Calculated properties

| crystal | system | functional | mean bond distance of the stretching bonds [Å] |
|---|---|---|---|
| low-cristobalite SiO2(101) (single-silanol coverage: 4.9 nm⁻²) | band of the Hf-O stretch of OH bonded to Hf (mixed with the bend of OH bonded to Hf; the lower in wavenumber of 2 such; 2 modes per cell) at the reacting site before the step Hf-O-H* + HfCl4 → Hf-O-HfCl3* + HCl (earlier: HfCl4 binds at O-H and loses Cl as HCl, then H2O replaces the grafted group's Cl with OH, releasing HCl (three times)), cell area 1.6 nm² | DFT (PBEsol) | 2.028 |